- Rh(hexafluoroacetylacetonate)(CO) fragment on Rh(100), hfac: hexafluoroacetylacetonate: rev-vdW-DF2 shortest Rh-Rh bond length at the adsorbate/surface interface 2.57 Å, minimum adsorbate–surface C–Rh distance 1.98 Å, minimum adsorbate–surface O–Rh distance 2.01 Å, Rh–C bond length in the adsorbate 1.96 Å, r_max(C–O), adsorbate-internal bonds 1.36 Å, longest intra-adsorbate C-C bond length 1.54 Å